Computed values

[r2SCAN+rVV10] a-Ta₂O₅ slab with 4.7 surface OH per nm², bis(ethylcyclopentadienyl)ruthenium adsorbed on a full inhibitor layer of butanethiol (bound by BuSH + OH* → C4H9S* + H2O; 3.1 per nm²), A = 1.27 nm² per cell (remark: one patch of a glass that a learned potential made; the slab has a lower form): minimum H(molecule)–S(inhibitor) distance = 2.87 Å, height of the precursor Ru atom above the topmost heavy atom of the undisturbed layer = 0.9 Å, q_Bader of the adsorbed molecule = 0.01 e
[r2SCAN+rVV10] bare (0001) face of ruthenium, (cyclopentadienyl)tris(dimethylamido)hafnium adsorbed on a full inhibitor layer of methanethiol (bound by MeSH → CH3S* + ½ H2; 6.3 per nm²), less one molecule per cell,, A = 1.57 nm² per cell: minimum H(molecule)–S(inhibitor) distance = 2.70 Å, height of the precursor Hf atom above the topmost heavy atom of the undisturbed layer = 3.4 Å, q_Bader of the adsorbed molecule = -0.01 e